compound & functional & remark & result \\
\hline
a-Ge0.05As0.23Se0.72 & r2SCAN+rVV10 & a learned potential made the glass; this method failed its lab check; its conductivities tend to be low & thermal conductivity (Allen-Feldman, 600 K) 0.149 W m⁻¹ K⁻¹ \\
a-Zn0.19Te0.81O1.81 & r2SCAN+rVV10 & a learned potential made the glass; this method failed its lab check; its conductivities tend to be low & thermal conductivity (Allen-Feldman, 600 K) 0.581 W m⁻¹ K⁻¹ \\
a-Hf0.44Zr0.32Al0.16Ta0.08O1.96 & r2SCAN+rVV10 & a learned potential made the glass; this method failed its lab check; its conductivities tend to be low & thermal conductivity (Allen-Feldman, 100 K) 0.402 W m⁻¹ K⁻¹; thermal conductivity (Allen-Feldman, 150 K) 0.576 W m⁻¹ K⁻¹; thermal conductivity (Allen-Feldman, 200 K) 0.708 W m⁻¹ K⁻¹; thermal conductivity (Allen-Feldman, 250 K) 0.805 W m⁻¹ K⁻¹; thermal conductivity (Allen-Feldman, 400 K) 0.963 W m⁻¹ K⁻¹; thermal conductivity (Allen-Feldman, 500 K) 1.01 W m⁻¹ K⁻¹ \\
a-In0.88Si0.06Sn0.06O1.56 & r2SCAN+rVV10 & a learned potential made the glass; this method failed its lab check; its conductivities tend to be low & thermal conductivity (Allen-Feldman, 600 K) 0.852 W m⁻¹ K⁻¹ \\
an amorphous solid of 50.0% Se, 50.0% Te by atoms & r2SCAN+rVV10 & a learned potential made the glass; this method failed its lab check; its conductivities tend to be low & thermal conductivity (Allen-Feldman, 600 K) 0.143 W m⁻¹ K⁻¹ \\
a-Hf0.73Al0.27O1.87 & r2SCAN+rVV10 & a learned potential made the glass; this method failed its lab check; its conductivities tend to be low & thermal conductivity (Allen-Feldman, 600 K) 0.998 W m⁻¹ K⁻¹ \\
a-Hf0.79Mg0.16La0.05O1.81 & r2SCAN+rVV10 & a learned potential made the glass; this method failed its lab check; its conductivities tend to be low & thermal conductivity (Allen-Feldman, 600 K) 0.975 W m⁻¹ K⁻¹ \\
a-Si0.5Ti0.25Zr0.25O2 & r2SCAN+rVV10 & a learned potential made the glass; this method failed its lab check; its conductivities tend to be low & thermal conductivity (Allen-Feldman, 600 K) 0.960 W m⁻¹ K⁻¹ \\
a-Ge0.23Se0.46S0.31 & r2SCAN+rVV10 & a learned potential made the glass; this method failed its lab check; its conductivities tend to be low & thermal conductivity (Allen-Feldman, 100 K) 0.122 W m⁻¹ K⁻¹; thermal conductivity (Allen-Feldman, 150 K) 0.130 W m⁻¹ K⁻¹; thermal conductivity (Allen-Feldman, 200 K) 0.134 W m⁻¹ K⁻¹; thermal conductivity (Allen-Feldman, 250 K) 0.136 W m⁻¹ K⁻¹; thermal conductivity (Allen-Feldman, 400 K) 0.139 W m⁻¹ K⁻¹; thermal conductivity (Allen-Feldman, 500 K) 0.140 W m⁻¹ K⁻¹ \\
a-Ga0.29Ge0.29In0.29Zn0.13O1.58 & r2SCAN+rVV10 & a learned potential made the glass; this method failed its lab check; its conductivities tend to be low & thermal conductivity (Allen-Feldman, 600 K) 0.796 W m⁻¹ K⁻¹ \\
a-Si0.15As0.05Te0.5S0.3 & r2SCAN+rVV10 & a learned potential made the glass; the alloy has partly unmixed; this method failed its lab check; its conductivities tend to be low & thermal conductivity (Allen-Feldman, 100 K) 0.119 W m⁻¹ K⁻¹; thermal conductivity (Allen-Feldman, 150 K) 0.127 W m⁻¹ K⁻¹; thermal conductivity (Allen-Feldman, 200 K) 0.130 W m⁻¹ K⁻¹; thermal conductivity (Allen-Feldman, 250 K) 0.133 W m⁻¹ K⁻¹; thermal conductivity (Allen-Feldman, 400 K) 0.136 W m⁻¹ K⁻¹; thermal conductivity (Allen-Feldman, 500 K) 0.137 W m⁻¹ K⁻¹ \\
a-Al0.75Sc0.25O1.5 & r2SCAN+rVV10 & a learned potential made the glass; this method failed its lab check; its conductivities tend to be low & thermal conductivity (Allen-Feldman, 100 K) 0.567 W m⁻¹ K⁻¹; thermal conductivity (Allen-Feldman, 150 K) 0.890 W m⁻¹ K⁻¹; thermal conductivity (Allen-Feldman, 200 K) 1.13 W m⁻¹ K⁻¹; thermal conductivity (Allen-Feldman, 250 K) 1.31 W m⁻¹ K⁻¹; thermal conductivity (Allen-Feldman, 400 K) 1.61 W m⁻¹ K⁻¹; thermal conductivity (Allen-Feldman, 500 K) 1.70 W m⁻¹ K⁻¹ \\
amorphous Si45Al23Zn21Ba11 oxide & r2SCAN+rVV10 & a learned potential made the glass; this method failed its lab check; its conductivities tend to be low & thermal conductivity (Allen-Feldman, 600 K) 0.829 W m⁻¹ K⁻¹ \\
a-Al0.72Si0.18Ca0.1O1.54 & r2SCAN+rVV10 & a learned potential made the glass; this method failed its lab check; its conductivities tend to be low & thermal conductivity (Allen-Feldman, 600 K) 1.50 W m⁻¹ K⁻¹ \\
a-Ge0.18As0.32Se0.31S0.19 & r2SCAN+rVV10 & a learned potential made the glass; this method failed its lab check; its conductivities tend to be low & thermal conductivity (Allen-Feldman, 100 K) 0.142 W m⁻¹ K⁻¹; thermal conductivity (Allen-Feldman, 150 K) 0.152 W m⁻¹ K⁻¹; thermal conductivity (Allen-Feldman, 200 K) 0.156 W m⁻¹ K⁻¹; thermal conductivity (Allen-Feldman, 250 K) 0.158 W m⁻¹ K⁻¹; thermal conductivity (Allen-Feldman, 400 K) 0.161 W m⁻¹ K⁻¹; thermal conductivity (Allen-Feldman, 500 K) 0.161 W m⁻¹ K⁻¹ \\
a-Hf0.42Si0.34Al0.24O1.88 & r2SCAN+rVV10 & a learned potential made the glass; this method failed its lab check; its conductivities tend to be low & thermal conductivity (Allen-Feldman, 600 K) 0.860 W m⁻¹ K⁻¹ \\
a-In0.47Ga0.3Sn0.23Ox & r2SCAN+rVV10 & a learned potential made the glass; this method failed its lab check; its conductivities tend to be low & thermal conductivity (Allen-Feldman, 100 K) 0.448 W m⁻¹ K⁻¹; thermal conductivity (Allen-Feldman, 150 K) 0.592 W m⁻¹ K⁻¹; thermal conductivity (Allen-Feldman, 200 K) 0.691 W m⁻¹ K⁻¹; thermal conductivity (Allen-Feldman, 250 K) 0.760 W m⁻¹ K⁻¹; thermal conductivity (Allen-Feldman, 400 K) 0.866 W m⁻¹ K⁻¹; thermal conductivity (Allen-Feldman, 500 K) 0.898 W m⁻¹ K⁻¹ \\
a-Ti0.61Al0.39O1.8 & r2SCAN+rVV10 & a learned potential made the glass; this method failed its lab check; its conductivities tend to be low & thermal conductivity (Allen-Feldman, 600 K) 1.65 W m⁻¹ K⁻¹ \\
amorphous Al73Si16Zr11 oxide & r2SCAN+rVV10 & a learned potential made the glass; this method failed its lab check; its conductivities tend to be low & thermal conductivity (Allen-Feldman, 100 K) 0.474 W m⁻¹ K⁻¹; thermal conductivity (Allen-Feldman, 150 K) 0.727 W m⁻¹ K⁻¹; thermal conductivity (Allen-Feldman, 200 K) 0.921 W m⁻¹ K⁻¹; thermal conductivity (Allen-Feldman, 250 K) 1.06 W m⁻¹ K⁻¹; thermal conductivity (Allen-Feldman, 400 K) 1.31 W m⁻¹ K⁻¹; thermal conductivity (Allen-Feldman, 500 K) 1.39 W m⁻¹ K⁻¹ \\
amorphous boron-carbon-nitrogen-hydrogen (18 at.% B, 60 at.% C, 17 at.% N and 5 at.% H, density 2.467 g/cm³) & r2SCAN+rVV10 & a learned potential made the glass; this method failed its lab check; its conductivities tend to be low & thermal conductivity (Allen-Feldman, 100 K) 0.433 W m⁻¹ K⁻¹; thermal conductivity (Allen-Feldman, 150 K) 0.788 W m⁻¹ K⁻¹; thermal conductivity (Allen-Feldman, 200 K) 1.14 W m⁻¹ K⁻¹; thermal conductivity (Allen-Feldman, 250 K) 1.47 W m⁻¹ K⁻¹; thermal conductivity (Allen-Feldman, 400 K) 2.17 W m⁻¹ K⁻¹; thermal conductivity (Allen-Feldman, 500 K) 2.45 W m⁻¹ K⁻¹ \\
a-Si0.62Y0.38O1.81 & r2SCAN+rVV10 & a learned potential made the glass; this method failed its lab check; its conductivities tend to be low & thermal conductivity (Allen-Feldman, 100 K) 0.403 W m⁻¹ K⁻¹; thermal conductivity (Allen-Feldman, 150 K) 0.537 W m⁻¹ K⁻¹; thermal conductivity (Allen-Feldman, 200 K) 0.626 W m⁻¹ K⁻¹; thermal conductivity (Allen-Feldman, 250 K) 0.689 W m⁻¹ K⁻¹; thermal conductivity (Allen-Feldman, 400 K) 0.800 W m⁻¹ K⁻¹; thermal conductivity (Allen-Feldman, 500 K) 0.840 W m⁻¹ K⁻¹ \\
amorphous silicon zirconium oxynitride (Zr/(Si+Zr) = 0.12, N/(N+O) = 0.83) & r2SCAN+rVV10 & a learned potential made the glass; this method failed its lab check; its conductivities tend to be low & thermal conductivity (Allen-Feldman, 100 K) 0.422 W m⁻¹ K⁻¹; thermal conductivity (Allen-Feldman, 150 K) 0.670 W m⁻¹ K⁻¹; thermal conductivity (Allen-Feldman, 200 K) 0.864 W m⁻¹ K⁻¹; thermal conductivity (Allen-Feldman, 250 K) 1.01 W m⁻¹ K⁻¹; thermal conductivity (Allen-Feldman, 400 K) 1.28 W m⁻¹ K⁻¹; thermal conductivity (Allen-Feldman, 500 K) 1.37 W m⁻¹ K⁻¹ \\
amorphous silicon-nitrogen-hydrogen (65 at.% Si, 25 at.% N and 10 at.% H, density 2.243 g/cm³) & r2SCAN+rVV10 & a learned potential made the glass; this method failed its lab check; its conductivities tend to be low & thermal conductivity (Allen-Feldman, 100 K) 0.376 W m⁻¹ K⁻¹; thermal conductivity (Allen-Feldman, 150 K) 0.521 W m⁻¹ K⁻¹; thermal conductivity (Allen-Feldman, 200 K) 0.610 W m⁻¹ K⁻¹; thermal conductivity (Allen-Feldman, 250 K) 0.666 W m⁻¹ K⁻¹; thermal conductivity (Allen-Feldman, 400 K) 0.747 W m⁻¹ K⁻¹; thermal conductivity (Allen-Feldman, 500 K) 0.770 W m⁻¹ K⁻¹ \\
amorphous Hf55Sc45 oxide & r2SCAN+rVV10 & a learned potential made the glass; this method failed its lab check; its conductivities tend to be low & thermal conductivity (Allen-Feldman, 100 K) 0.428 W m⁻¹ K⁻¹; thermal conductivity (Allen-Feldman, 150 K) 0.616 W m⁻¹ K⁻¹; thermal conductivity (Allen-Feldman, 200 K) 0.757 W m⁻¹ K⁻¹; thermal conductivity (Allen-Feldman, 250 K) 0.856 W m⁻¹ K⁻¹; thermal conductivity (Allen-Feldman, 400 K) 1.01 W m⁻¹ K⁻¹; thermal conductivity (Allen-Feldman, 500 K) 1.06 W m⁻¹ K⁻¹ \\
a-Hf0.6Sr0.33Ti0.07O1.67 & r2SCAN+rVV10 & a learned potential made the glass; this method failed its lab check; its conductivities tend to be low & thermal conductivity (Allen-Feldman, 100 K) 0.379 W m⁻¹ K⁻¹; thermal conductivity (Allen-Feldman, 150 K) 0.501 W m⁻¹ K⁻¹; thermal conductivity (Allen-Feldman, 200 K) 0.590 W m⁻¹ K⁻¹; thermal conductivity (Allen-Feldman, 250 K) 0.652 W m⁻¹ K⁻¹; thermal conductivity (Allen-Feldman, 400 K) 0.751 W m⁻¹ K⁻¹; thermal conductivity (Allen-Feldman, 500 K) 0.782 W m⁻¹ K⁻¹ \\
amorphous aluminum silicon yttrium oxynitride (Si/(Al+Si+Y) = 0.3, Y/(Al+Si+Y) = 0.25, N/(N+O) = 0.12) & r2SCAN+rVV10 & a learned potential made the glass; this method failed its lab check; its conductivities tend to be low & thermal conductivity (Allen-Feldman, 600 K) 1.18 W m⁻¹ K⁻¹ \\